DFT results

Within r2SCAN+rVV10, BiLaNa₂Te₄ [No. 12] is found to have a computed minimum vertical gap between the valence and conduction bands of 1.75 eV.

Within GGA-PBE, Sn₂YCsS₆ [No. 63] is found to have a computed minimum vertical gap between the valence and conduction bands of 1.71 eV.

Within HSE, bütschliite K₂CaC₂O₆ is found to have a computed minimum vertical gap between the valence and conduction bands of 6.35 eV.

cobalt(III) oxyhydroxide [No. 31] was studied in HSE, where its computed minimum vertical gap between the valence and conduction bands equals 3.66 eV.

ZnSn2Cl6 [P2/c] was studied in HSE, where its computed minimum vertical gap between the valence and conduction bands equals 4.17 eV.

When ZrOS (cubic, P213) is measured, the density is 4.87 g/cm³. Within HSE06+D3, zirconium oxide sulfide [No. 156] is found to have a computed minimum vertical gap between the valence and conduction bands of 3.13 eV, a calculated density of 4.80 g/cm^3 and an energy above the convex hull of competing phases of 275 meV per atom.

Within HSE, KCsSe [No. 189] is found to have a computed minimum vertical gap between the valence and conduction bands of 2.67 eV.

LaRbGeS₄ [No. 4] was studied in HSE, where its computed minimum vertical gap between the valence and conduction bands equals 3.56 eV.

Within HSE06+D3, BiAgSeBr₂ [No. 63] is found to have a computed minimum vertical gap between the valence and conduction bands of 1.40 eV, a computed energy gap including spin-orbit interaction of 1.02 eV, a calculated density of 7.05 g/cm^3 and an energy above the convex hull of competing phases of 0 meV per atom.

Li₅HF₆ [No. 5] was studied in HSE, where its computed minimum vertical gap between the valence and conduction bands equals 10.19 eV, its calculated density equals 2.41 g/cm^3 and its energy above the convex hull of competing phases equals 63 meV per atom.

ordered LuOI₀.₅Br₀.₅ [No. 99] was studied in HSEsol, where its computed minimum vertical gap between the valence and conduction bands equals 4.42 eV and its calculated density equals 7.63 g/cm^3.

Cs2SrCl4 [I4/mmm] was studied in HSE, where its computed minimum vertical gap between the valence and conduction bands equals 6.32 eV.

AcCl2F [P63/mmc] was studied in HSE, where its computed minimum vertical gap between the valence and conduction bands equals 6.05 eV.

Within HSE, Li7Ag5S6 [P1] is found to have a computed minimum vertical gap between the valence and conduction bands of 2.97 eV.

TaAgK₂Se₄ [No. 70] was studied in HSEsol, where its computed minimum vertical gap between the valence and conduction bands equals 2.83 eV, its computed energy gap including spin-orbit interaction equals 2.82 eV, its calculated density equals 4.72 g/cm^3 and its energy above the convex hull of competing phases equals -12 meV per atom.

HAsOI₂ [No. 2] was studied in HSE, where its computed minimum vertical gap between the valence and conduction bands equals 2.95 eV.